First-principles data

Sc2Au3P4 [Cm] by r2SCAN+rVV10 => energy of formation -0.70 eV/atom
Ca3Sc [Pbcm] by r2SCAN => energy of formation 0.03 eV/atom
Sr5P2O2 [Pnma] by r2SCAN => energy of formation -1.96 eV/atom
Pt3S2 [Pnnm] by r2SCAN+rVV10 => energy of formation -0.39 eV/atom
NiSc3O6 [P-1] by r2SCAN+U => energy of formation -3.17 eV/atom
NiSi9 [P-3] by r2SCAN => energy of formation 0.02 eV/atom
Ni5Fe6TiO16 [P2/m] by r2SCAN+U => energy of formation -1.73 eV/atom
Ti2SnO6 [C2/c] by r2SCAN+rVV10 => energy of formation -2.89 eV/atom
Al3Si [Pmma] by r2SCAN => energy of formation 0.03 eV/atom
Sc3GeSe2 [Immm] by r2SCAN => energy of formation -1.60 eV/atom
SbSI [Pnma] by r2SCAN => energy of formation -0.37 eV/atom; vs experiment: SbSI (phase not stated): formation enthalpy -25.4 kcal/mol (vapour pressure measurement)
Fe4Ni2Pt [I41/amd] by r2SCAN => energy of formation -0.15 eV/atom
Sc6MnNi [P21/m] by r2SCAN => energy of formation -0.11 eV/atom
Zn3TeSe2 [P3m1] by r2SCAN+rVV10 => energy of formation -0.70 eV/atom
Ca2Ga2Te5 [Pna21], non-spin-polarized by r2SCAN => energy of formation -1.03 eV/atom
NaCaSb [P-62m] by r2SCAN => energy of formation -0.96 eV/atom
Ni3PdSb3 [P63/mmc] by r2SCAN+rVV10 => energy of formation -0.05 eV/atom
HgZn4Se5 [C2] by r2SCAN+rVV10 => energy of formation -0.70 eV/atom
Cs2InGaO4 [I-4] by r2SCAN => energy of formation -1.82 eV/atom
CaAgTe2 [C2/m] by r2SCAN => energy of formation -0.91 eV/atom
Sr4O3 [P4mm] by r2SCAN => energy of formation -2.52 eV/atom
BaY2SnSe6 [Pnnm] by r2SCAN => energy of formation -1.61 eV/atom
In3Ti2N5 [P3] by r2SCAN => energy of formation -0.76 eV/atom
CaAl5P3 [P21/m] by r2SCAN => energy of formation -0.61 eV/atom